Simulation summary

the reaction Rh(Me-amd)(CO)2* → Rh(CO)2* + Me-amd* on Rh(111) precovered with 7.6 CO per nm² (1.57 nm² cell, Me-amd: N,N'-dimethylacetamidinate) was studied in optB88-vdW//rev-vdW-DF2 (remark: the same calculation in rev-vdW-DF2 missed its lab check on clean surfaces' barriers), where its intrinsic activation energy of the surface step, from the adsorbed reactant equals 0.31 eV.